DFT results

| crystal | case | theory | remark | result |
|---|---|---|---|---|
| the aqueous cleavage of the Si-C bond of Si(OH)3-CH2NH2 (a cluster model of a low-k film, as made or after a plasma) by OH⁻ | 3 further explicit waters, etchant at 1 mol/L, associative path | LC-ωPBE-D3(BJ)/SMD//B3LYP-D4 | this method missed its lab check | G_rel of the reactant complex (RC) at 25 °C, with the infinitely separated reactants set to zero -5.7 kJ/mol; Gibbs free energy change at 25 °C from the separated reactants to transition state 1 (Si-O bond-forming step) 75.2 kJ/mol; Gibbs free energy of the intermediate (adduct) relative to the separated reactants at 25 °C 44.6 kJ/mol; relative free energy of TS2 at 25 °C (Si-C cleavage and H transfer, separated reactants taken as zero) 102.0 kJ/mol; ΔG(separated reactants → product complex) at 25 °C -117.9 kJ/mol |
| aqueous cleavage of the Si-O bond of Si(OH)3-OH by two HF | reactants plus 3 explicit H2O, preformed etchant complex conc. 1 M, associative mechanism | r2SCAN-D4/SMD//B3LYP-D4 | this method missed its lab check | G_rel of the reactant complex (RC) at 25 °C, with the infinitely separated reactants set to zero 15.5 kJ/mol; free energy of TS1 (Si–F formation with H transfer) relative to the isolated reactants at 25 °C 49.5 kJ/mol; relative free energy ΔG of the adduct IM1 at 25 °C (separated reactants taken as zero) 22.9 kJ/mol; Gibbs free energy of TS2 (3 H transfers) relative to the separated reactants at 25 °C 25.8 kJ/mol; free energy of intermediate 2 (an adduct) with respect to the isolated reactants at 25 °C 18.7 kJ/mol; free energy of the third transition state (Si-O bond breaking) with respect to the isolated reactants at 25 °C 23.5 kJ/mol |